DFT results

Q: What does DFT-r2SCAN give for Cu7PtAu [Imm2, No. 44] (biaxial ε∥ = +0.8%, (100) plane)?
A: The volume is 13 Å³ per atom.

Task: estimate the CHGNet 0.3.0 (machine-learned potential) result for HfNbF6 [Fm-3m, No. 225] (biaxial ε∥ = -0.5%, (111) plane).
Answer: volume 19 Å³ per atom

Q: What does DFT-HSE06 give for R-Nb2O5 (biaxial ε∥ = -2%, (010) plane)?
A: The theoretical band gap is 3.6 eV.
As measured, unstrained Nb2O5 (amorphous) has a band gap of 3.4 eV.

Task: estimate the DFT-r2SCAN result for Sn4Ge3Si3 [Imm2, No. 44] ((001) in-plane biaxial strain of -4.5%, no out-of-plane cell relaxation).
Answer: mean distance to the nearest neighbour 2.468 Å, shortest distance from Si to its first shell of neighbours 2.357 Å and longest distance from Si to its first shell of neighbours 2.519 Å

Task: estimate the SevenNet-0 (machine-learned potential) result for Ba2SrO3 [Immm] (Imm2 order).
Answer: energy relative to the Immm order 0.000 meV/atom

Q: What does DFT-r2SCAN give for AgCd2AlSe4 [Cm, No. 8]?
A: The mean electron mass is 0.13 electron masses.

Q: What does DFT-PBEsol give for SrIn2CdCl6 [R3, No. 146]?
A: The energy of formation is -1.4 eV per atom.

Q: What does revM06 give for In2Ge2O7 [Fd-3m, No. 227] (uniaxial strain ∥ [110]: +2.4%)?
A: The theoretical smallest direct gap is 5.197 eV.
As measured, unstrained In2Ge2O7 (C2/m) has a band gap of 4.43 eV.